{"compound": "CdZn3S3Se", "space_group": "R3m, rhombohedral", "system": "sheared by +4.5% between the [0001] and [11-20] axes", "method": "Stillinger-Weber (force field)", "lowest q = 0 optical phonon frequency ν_opt (minus sign if imaginary) [cm-1]": 60.41}
{"compound": "BaLa2Se3", "space_group": "P-3m1, trigonal", "system": "sheared by +1.2% between the [11-20] and [0001] axes", "method": "PBEsol", "lowest q = 0 optical phonon frequency ν_opt (minus sign if imaginary) [cm-1]": 73.99}
{"compound": "Sc2RuNi", "space_group": "P4/mmm, tetragonal", "method": "LDA", "lowest q = 0 optical phonon frequency ν_opt (minus sign if imaginary) [cm-1]": 142.2}
{"compound": "Hg2Be2SSe3", "space_group": "P3m1, trigonal", "method": "PBEsol", "lowest q = 0 optical phonon frequency ν_opt (minus sign if imaginary) [cm-1]": 13.92}
{"compound": "GaAlSb2S6", "space_group": "R3m, rhombohedral", "method": "PET-OMAD-S+D3(BJ) (machine-learned potential)", "lowest q = 0 optical phonon frequency ν_opt (minus sign if imaginary) [cm-1]": 31.51}
{"compound": "Pb5C4Ge", "space_group": "I-4m2, tetragonal", "system": "ε_biax = -0.5% in the (001) plane", "method": "PBEsol", "lowest q = 0 optical phonon frequency ν_opt (minus sign if imaginary) [cm-1]": 26.63}
{"compound": "Cs2NaCdF6", "space_group": "Fm-3m, cubic", "method": "HSE06", "lowest q = 0 optical phonon frequency ν_opt (minus sign if imaginary) [cm-1]": -110.0}
{"compound": "CaZnAl", "space_group": "Imma, orthorhombic", "method": "PET-OMAD-S (machine-learned potential)", "lowest q = 0 optical phonon frequency ν_opt (minus sign if imaginary) [cm-1]": 104.8}
{"compound": "HfSnS2Te2", "space_group": "P3m1", "system": "+3% uniaxial strain along [11-20], other dimensions held", "method": "rVV10", "lowest q = 0 optical phonon frequency ν_opt (minus sign if imaginary) [cm-1]": 13.95}
{"compound": "Mo2Cr3Fe", "space_group": "R-3m, rhombohedral", "system": "at 4 gigapascals", "method": "r2SCAN", "lowest q = 0 optical phonon frequency ν_opt (minus sign if imaginary) [cm-1]": 129.3}
{"compound": "Li2ScTlS2Se2", "space_group": "P1, triclinic", "system": "uniaxially strained by -2.25% along [010]", "method": "HSE06", "lowest q = 0 optical phonon frequency ν_opt (minus sign if imaginary) [cm-1]": 65.64}
{"compound": "MgZr2Zn", "space_group": "P4mm, tetragonal", "method": "MACE-MPA-0 (machine-learned potential)", "lowest q = 0 optical phonon frequency ν_opt (minus sign if imaginary) [cm-1]": 95.11}
{"compound": "K2PCl5", "space_group": "I4mm, tetragonal", "method": "r2SCAN", "lowest q = 0 optical phonon frequency ν_opt (minus sign if imaginary) [cm-1]": 45.79, "direction-averaged optical dielectric constant": 2.944, "n_avg (long-wavelength limit, mean over directions)": 1.716, "birefringence (n_e − n_o)": -0.193}
{"compound": "InGa4PAs4", "space_group": "R3m, rhombohedral", "system": "at 3 gigapascals", "method": "PBEsol", "lowest q = 0 optical phonon frequency ν_opt (minus sign if imaginary) [cm-1]": 34.22}
{"compound": "ZnS", "space_group": "P3m1, trigonal", "method": "Stillinger-Weber (force field)", "lowest q = 0 optical phonon frequency ν_opt (minus sign if imaginary) [cm-1]": 23.77}
{"compound": "TaAlCo4", "space_group": "F-43m, cubic", "system": "keeping the TaNiCo4 lattice", "method": "PET-OMat-S (machine-learned potential)", "lowest q = 0 optical phonon frequency ν_opt (minus sign if imaginary) [cm-1]": 26.80}